Computed values

PBE+D3(BJ) predicts that monoclinic K2PbSnO3 (C2, #5) has an orientationally averaged effective hole mass (harmonic average) of 0.239 m_e.

SCAN predicts that cubic ordered CsTa0.5Nb0.5O3 (Fm-3m, #225) (remark: doubtful) has an orientationally averaged effective hole mass (harmonic average) of 0.607 m_e.

DFT (PBEsol) gives a two-dimensional crystal of ordered HfPtSe1.5S2.5 (biaxial strain ε∥ = +0.75%) an orientationally averaged effective hole mass (harmonic average) of 0.875 m_e, an elastic strain energy of 0.911 meV per atom and a mean in-plane 2D stress (positive = tensile) of 0.594 N/m.

DFT (PBEsol) predicts that orthorhombic PbHgSSe (Pmm2, #25) (remark: doubtful: the gap is so narrow that the bands may be inverted) has an orientationally averaged effective hole mass (harmonic average) of 0.862 m_e.

DFT (PBEsol) predicts that Sn3SiGe5C9 (P31m) (+1% biaxial strain in the (0001) plane) has an orientationally averaged effective hole mass (harmonic average) of 0.355 m_e, an elastic strain energy of 3.078 meV per atom and a ⟨σ∥⟩ (tension positive) of 3.864 GPa.

PBE+D3 predicts that monoclinic BaO6BrCl (Cc, #9) (+2.4% equibiaxial strain in (010)) (remark: doubtful) has an orientationally averaged effective hole mass (harmonic average) of 5.958 m_e.

revPBE gives rhombohedral Sr3MgPtO6 (R-3c, #167) (-0.8% uniaxial deformation along [1-100]) (remark: doubtful: the differences between the cells may be largely numerical noise or rounding) an orientationally averaged effective hole mass (harmonic average) of 1.747 m_e.

DFT (PBEsol) gives tetrarooseveltite (bismuth orthoarsenate) an orientationally averaged effective hole mass (harmonic average) of 1.021 m_e.

In experiments on unstrained SiC (4H, P63mc), the hole mass is 1 m_e (300 K). DFT (PBE) predicts that 10H-carborundum (P3m1, #156) (-1% uniaxial deformation along [1-100]) has an orientationally averaged effective hole mass (harmonic average) of 0.684 m_e, an elastic strain energy of 1.542 meV per atom and a stress along the uniaxial loading direction (positive for tension) of -4.654 GPa.

r2SCAN meta-GGA gives SnSi2C3 (Cm) (-1.5% biaxial strain in the (001) plane) an orientationally averaged effective hole mass (harmonic average) of 0.451 m_e.

DFT (PBEsol) gives monoclinic ordered Ga0.8Al0.2P0.2As0.8 (Cm, #8) (+2.25% equibiaxial strain in (001)) an orientationally averaged effective hole mass (harmonic average) of 0.104 m_e, an elastic strain energy of 9.193 meV per atom and a ⟨σ∥⟩ (tension positive) of 2.875 GPa.

DFT-LDA predicts that cubic Ba2BiTaO6 (Fm-3m, #225) has an orientationally averaged effective hole mass (harmonic average) of 0.357 m_e.

DFT (PBE) predicts that tetragonal Sr2PbTiO6 (P4mm, #99) (+3% shear, axes [110] and [001]) has an orientationally averaged effective hole mass (harmonic average) of 1.552 m_e, an elastic strain energy of 1.374 meV per atom and a shearing stress (τ) of 0.981 GPa.

DFT (PBE) predicts that monoclinic LaYTa2O8 (P2, #3) (+0.8% equibiaxial strain in (001)) has an orientationally averaged effective hole mass (harmonic average) of 2.442 m_e, an elastic strain energy of 0.881 meV per atom and a ⟨σ∥⟩ (tension positive) of 1.576 GPa.

AM05 predicts that rhombohedral scandium orthoaluminate (ScAlO3) (R-3c, #167) (under an applied pressure of 15 GPa) (remark: doubtful: the differences between the cells may be largely numerical noise or rounding) has an orientationally averaged effective hole mass (harmonic average) of 0.916 m_e.

PBE+D3(BJ) gives 1T-SnSSe an orientationally averaged effective hole mass (harmonic average) of 0.697 m_e.